{"formula": "GaAl2Sb2As", "sg": "Imm2", "xc": "r2SCAN meta-GGA", "hole mass (harmonic mean over directions) [m_e]": 0.166}
{"formula": "Ga2AlAs3", "sg": "Imm2", "case": "+2% biaxial strain in the (001) plane, other dimensions held", "xc": "GLLB-SC", "hole mass (harmonic mean over directions) [m_e]": 0.147}
{"formula": "Nb2TaAsO10", "sg": "Pm", "xc": "SCAN", "hole mass (harmonic mean over directions) [m_e]": 1.712}
{"formula": "scotlandite (PbSO3)", "case": "(010) biaxial strain, ε_∥ = +2.25%, ε_⊥ = 0", "xc": "DFT (PBEsol)", "hole mass (harmonic mean over directions) [m_e]": 3.668, "energy relative to the unstrained cell [meV/atom]": 5.042, "mean in-plane stress, positive in tension [GPa]": 2.704}
{"formula": "ZnMg2O3", "sg": "P-6m2", "case": "-0.5% equibiaxial strain in (0001)", "xc": "r2SCAN meta-GGA", "hole mass (harmonic mean over directions) [m_e]": 1.856, "energy relative to the unstrained cell [meV/atom]": 0.473, "mean in-plane stress, positive in tension [GPa]": -1.321}
{"formula": "K2SnCl6", "sg": "P21/c", "xc": "r2SCAN meta-GGA", "remark": "doubtful", "hole mass (harmonic mean over directions) [m_e]": 3.301}
{"formula": "NiMnC2O6", "sg": "R-3", "xc": "DFT (PBE)", "remark": "doubtful", "hole mass (harmonic mean over directions) [m_e]": 3.461}
{"formula": "Hf3Zr3N8", "sg": "Imm2", "xc": "optB88-vdW", "remark": "doubtful", "hole mass (harmonic mean over directions) [m_e]": 0.649}